DFT results

| compound | theory | result |
|---|---|---|
| hexagonal TaSi$_2$ (10$\bar{1}$0)/tetragonal CaMoO$_4$ (112) interface | r²SCAN+rVV10 | shortest interatomic distance across the interface 1.68 angstrom; interface dipole potential -0.13 eV |
| trigonal Rb$_2$PtC$_2$ (10$\bar{1}$0)/orthorhombic BaAu$_2$P$_4$ (001) interface | r²SCAN+rVV10 | shortest interatomic distance across the interface 2.36 angstrom |